Computed values

According to r2SCAN+rVV10, monoclinic Y4Mg3Rh2 (P2/m, no. 10) has an energy of formation of -0.44 eV/atom. According to r²SCAN, cubic Mg2SiO4 (Fd-3m, no. 227) has an energy of formation of -3.02 eV/atom. Measurements on Mg2SiO4 (Fd-3m) find a formation enthalpy of -2133 kJ/mol (γ, 298 K). At the r²SCAN level, orthorhombic Ca2Si3 (Cmcm, no. 63) shows an energy of formation of -0.46 eV/atom. According to r²SCAN, cubic IrSi (P213, no. 198) has an energy of formation of -0.60 eV/atom. As measured, IrSi (Pnma) has a formation enthalpy of -133.89 kJ/mol. According to r²SCAN, monoclinic Zr4GeSb7 (Pm, no. 6) has an energy of formation of -0.64 eV/atom. According to r²SCAN, tetragonal GdIr2Ga2 (P4/nmm, no. 129) has an energy of formation of -0.79 eV/atom. At the r²SCAN level, tetragonal SmCu2Si2 (I4/mmm, no. 139) shows an energy of formation of -0.64 eV/atom. According to r²SCAN, Sc2WO6 (P42/mnm) has an energy of formation of -3.20 eV/atom.